First-principles data

Calculations on the transition state of the gas-phase protolysis Pt(CH3)2(cod) + CH3SH → Pt(CH3S)(CH3)(cod) + CH4 (singlet path; cod: 1,5-cyclooctadiene) with ωB97X-D3(BJ) yield an unsigned imaginary frequency νi of 1285 cm⁻¹, a Pt–H bond length (additional bond between the reactants) of 1.86 Å, a Pt-H Mayer bond order (extra bond between the reactants) of 0.18 and a Hirshfeld group charge Q of the atoms originating from the first reactant of 0.14 e. Calculations on the Si–F complex (Si_Hf–F_O) in hafnon (hafnium silicate) (charge +2, spin 1/2, about C1 symmetry, nucleus: O with 1 Si at 1.57 Å and 1 Hf at 2.06 Å, 2.55 Å from the atom with the most spin) with HSE06 yield an isotropic hyperfine parameter a for ¹⁷O of -14.6 MHz, a uniaxial hyperfine constant b of the oxygen-17 nucleus (A∥ = a + 2b) of -15.8 MHz, an electric quadrupole interaction constant eQV_zz/h of O-17 of -3.12 MHz, an asymmetry parameter of the electric-field-gradient (EFG) tensor of 0.88, a local spin population from Voronoi analysis of 0.091 electrons and a local s-channel spin population (PAW-sphere projection) of 0.003 electrons. Calculations on randomly distributed substitutional V on W sites in tungsten (W) [Im-3m] (6.0 defects per 100 lattice sites) with r2SCAN on PBEsol geometries yield an electronic density of states at the Fermi energy, N(EF) of 0.39 states/(eV atom). Calculations on a Zn atom (bonded to 6 O; 3.75 Å from the defect) at interstitial H (charge -1; as H on metal; nearest metals Zn at 1.7 Å, In at 1.8 Å, Zn at 2.8 Å, Ga at 3.1 Å and In at 3.2 Å) in a-In–Ga–Zn–O with cation ratio In:Ga:Zn = 3:1:1 with HSE06 on r2SCAN geometries (remark: such values missed their lab check; a learned potential made the glass; usually not the lowest form at this charge) yield a ⁶⁷Zn quadrupolar coupling constant C_Q of -16.0 MHz. With PBEsol on r2SCAN geometries, we obtain for Nb diffusion by exchange with a vacancy in ditungsten carbide (W2C) [P-31m] (occupying the W lattice site, associated with a missing W atom) (remark: the same calculation in r2SCAN missed its lab check) an Ea for diffusion at constant cv of 3.11 eV. Calculations on the Fe interstitial (Fe_i) in beta-silicon nitride (neutral charge state, spin moment 2 μB, defect density 1×10²⁰ cm⁻³, orientationally averaged) with HSE06 (partly with r2SCAN force constants) + T-matrix and Boltzmann transport (remark: the same calculation in r2SCAN missed its lab check; leaves out scattering by the defect's spin or reorientation; may not be converged in the phonon mesh; this method makes the pure crystal's conductivity far too high) yield a lattice thermal conductivity (T = 300 K, boundary mean free path Λb = 20 nm) of 21.2 W/(m·K), a lattice thermal conductivity (T = 300 K, boundary mean free path Λb = 100 nm) of 48.3 W/(m·K) and a lattice thermal conductivity (T = 300 K, boundary mean free path Λb = 1000 nm) of 88.5 W/(m·K). With r2SCAN+rVV10, we obtain for the band of the Si-O stretch of OH bonded to Hf and Si (one mode per cell) at the reacting site after the step O-H* + HfCp(NMe2)3 → O-Hf(NMe2)3* + CpH on hydroxylated (101) face of α-cristobalite SiO2 with 4.9 OH nm⁻² present as single silanols (computational cell 1.6 nm² in area) (remark: not checked against measurements; the product may have lower forms) an infrared intensity I⊥ (per cell, field perpendicular to the surface plane) of 98 km/mol. With BEEF-vdW on rev-vdW-DF2 geometries, we obtain for an ordered monolayer of the silanetriol C4H12O3Si (O-H* + R-Si(OH)3 → O-Si(OH)2R* + H2O, R = butyl) on hydroxylated rutile SnO2(110), with 4.7 terminal OH and 4.7 bridging OH per nm² (4.66 molecules/nm², 2 per cell) (remark: not checked against measurements; sensitive to the slab's thickness; the silanes aren't cross-linked; includes a rearrangement of the surface) an energy of reaction per attached molecule starting from the unfunctionalised substrate and the gas (negative if downhill) of -0.05 eV. With harmonic transition-state theory on RPBE//rev-vdW-DF2, we obtain for the reaction Ru(dmpd)2* → Ru(dmpd)* + dmpd* on Ru(0001) precovered with 7.5 O per nm² (1.59 nm² cell, dmpd: 2,4-dimethylpentadienyl) (remark: the barrier may be far too high, as the path may not begin at the reactant's lowest pose; any barrier to entering the layer is left out; DFT didn't follow the whole path; the saddle is mainly another motion than the bond's breaking; may be too fast, as any rise to the separated fragments isn't counted) a decadic logarithm of the reactive sticking coefficient at 300 °C in the absence of blocking by the layer of -28.8. With r2SCAN on PBEsol geometries, we obtain for random substitution of aluminum by silver in nickel monoaluminide (NiAl) [Pm-3m] (24% of Al sites, equivalent to 11.8 per 100 total lattice sites) an estimated relative weight of Ni states in the Fermi-level PDOS of 89 %, an estimated relative weight of Al states in the Fermi-level PDOS of 5 % and an estimated relative weight of Ag states in the Fermi-level PDOS of 6 %. With r2SCAN+rVV10, we obtain for the band of the antisymmetric deformation of CH3 bonded to C (mixed with the scissor of CH2 bonded to C and Rh; the lower in wavenumber of 2 such; one mode per cell) at the reacting site after the step ZnEt2 → ZnEt* + Et* on pristine Rh(111) slab (computational cell 1.0 nm² in area) (remark: not checked against measurements; the product may have lower forms) an infrared intensity I⊥ (per cell, field perpendicular to the surface plane) of 0.8 km/mol. Calculations on a surface Hf atom (bonded to 5 O and N, and to O of the adsorbate; 1.2 Å below the adsorbate-free surface's top heavy atom) beside intact adsorbed iPrOH on aminated m-HfO2(001) surface with bridging NH2 and bridging OH coverages of 3.8 and 3.8 nm⁻², respectively (adsorbate coverage of 0.95 per nm²) with r2SCAN on r2SCAN+rVV10 geometries (remark: the surface is metastable, as it has a lower form) yield a net Bader charge of the hafnium atom in the ground state of 2.62 e and a Bader charge on core-ionised Hf, counting the hole's positive charge of 2.75 e. Calculations on a (100)-oriented freestanding β-Ga2O3 (C2/m) film 6 cation layers thick (indexed on a 12.2 × 3.0 × 5.8 Å cell, 2×1 cell, bare, doped with 1 Sn for Ga and 1 N for O per 35 Å² cell, dopants in the outermost cation layer) with r2SCAN+rVV10 (remark: this method missed its lab check) yield a segregation energy from the film's middle (negative if favorable) of 0.055 eV per Sn. Calculations on a Zn atom (bonded to 4 O; 3.51 Å from the defect) at an O vacancy holding one H (charge +1; as H on metal; the missing O was bonded to 1 Ga and 3 Zn; nearest metals Zn at 1.8 Å, Zn at 1.9 Å, Zn at 2.8 Å, Ga at 3.0 Å and Zn at 3.2 Å) in amorphous Ga-Zn-O with Ga:Zn = 1:2 with HSE06 on r2SCAN geometries (remark: such values missed their lab check; a learned potential made the glass; includes a lasting rearrangement of the glass) yield a ⁶⁷Zn quadrupolar coupling constant C_Q of -41.6 MHz. Calculations on the reaction In-O + HBr → In-Br + H-O of one molecule with one In-O bond in In2O3 in the amorphous state (site: one bond selected for low TS energy, length: 2.24 Å, attacked In neighbours: 5 O, leaving O neighbours: 4 In, angles to the bond at O: 97°, 101°, 135°) with PBE0-D3(BJ) on r2SCAN+rVV10 geometries (remark: a learned potential made the glass) yield a calculated Eg(Γ) before the molecule arrives of 2.91 eV. With HSE06-D3(BJ) on r2SCAN+rVV10 geometries, we obtain for a bilayer of GaSe-type Ga2SeTe (Te-Ga-Ga-Se from the bottom) on SnSe2 in AbC BaaB stacking (sites lettered from the bottom, anions in capitals, strained to a common lattice) (remark: not checked against measurements) a potential step (top vacuum minus bottom vacuum) of -264.8 mV. Calculations on the band of the skeletal bend at O bonded to C and two Mo (mixed with the Mo-O stretch of O bonded to C and two Mo; one mode per cell) at the reacting site after the step OMe* → H2C=O* + H* (earlier: OMe is adsorbed alone) on pristine Mo(110) slab (computational cell 1.1 nm² in area) with r2SCAN+rVV10 (remark: not checked against measurements; the product may have lower forms) yield an infrared intensity I⊥ (per cell, field perpendicular to the surface plane) of 0.8 km/mol. With HSE06 ΔSCF on r2SCAN geometries, we obtain for the O atom (of those within 4 Å) whose 1s level changes most at an O vacancy holding one H (charge +1) in a-In–Ga–Zn–O with cation ratio In:Ga:Zn = 1:1:4 (remark: not checked against measurements; a learned potential made the glass; some sites include a lasting rearrangement of the glass) a 1σ spread of the O 1s core-level binding-energy shift over 18 sites of 0.46 eV. With r2SCAN, we obtain for a vacancy of P next to interstitial H in zinc-blende GaP [F-43m] (charge +2, C3v symmetry, atom: the defect's H, with 1 Ga as neighbours) a largest principal self-force constant with all other atoms frozen of 8.81 eV/Å², an intermediate principal value of the onsite force-constant tensor Φii (all other atoms clamped) of 1.05 eV/Å², a minimum principal value of the onsite force-constant tensor Φii (all other atoms clamped) of 1.04 eV/Å² and a H − D isotopic difference in harmonic zero-point vibrational energy (ZPVE) of 47 meV. With PBEsol, we obtain for a perfect crystal of L12 Al3Sc (uniaxial extension normal to (210), 0 K, transverse dimensions held constant, no shearing, minimal periodic cell forbids slip, + = tension) a tensile stress at 0% strain of 0.0 GPa, a tensile stress at 3% strain of 4.9 GPa, a tensile stress at 6% strain of 8.7 GPa, a tensile stress at 9% strain of 10.9 GPa, a tensile stress at 12% strain of 12.6 GPa and a tensile stress at 15% strain of 13.9 GPa. With HSE06, we obtain for In substituting for P near the interface between Al2O3 and In-terminated InP(001) (4.7 Å into the InP from interface 2, the lower cation-terminated (001) face of InP against Al2O3, at a site bonded to 4 In) (remark: one site in one model; this method missed its lab check) a U_eff (q = +1) of -0.06 eV, a U_eff (q = 0) of 0.47 eV and a U_eff (q = -1) of 0.43 eV. With PBE0-D3(BJ)/SMD//B3LYP-D4 with no outer waters, we obtain for the conversion of [NbO(C3H2O4)(OH)(H2O)2] to [NbO(C3H2O4)(C3H3O4)(H2O)2] in water with uptake of C3H4O4 and release of H2O (ligand, in any protonation state: malonate) (remark: not checked against measurements, and ωB97M-V/SMD's mean absolute error on binding constants is 9.3 log units) a common logarithm of the reaction equilibrium constant at 25 °C of 0.5. Calculations on SiC [F-43m] (under a constant hydrostatic tension of 2 GPa, in tension along [100], other stresses relaxed, stress and strain counted from the hydrostatic state) with PBEsol yield a true tensile stress at 1% strain of 3.21 GPa, a true tensile stress at 2.5% strain of 8.19 GPa, a true tensile stress at 5% strain of 16.9 GPa, a true tensile stress at 7.5% strain of 25.8 GPa, a true tensile stress at 10% strain of 34.8 GPa and a true tensile stress at 12.5% strain of 43.6 GPa. Calculations on the aqueous cleavage of the Si-H bond of Si(OSiH3)(SiH3)2-H (a cluster model of silicon's native oxide) by HF2⁻ with NH4⁺ (3 further explicit waters, etchant at 1 mol/L, its parts already together, associative path) with r2SCAN-D4/SMD//B3LYP-D4 (remark: this method missed its lab check) yield a ΔG‡(25 °C, largest rise from reactants or any earlier minimum) of 52.5 kJ mol⁻¹ and a log₁₀(k_TST/s⁻¹) per bond (25 °C, [preassociated etchant] = 1 M) of 3.6.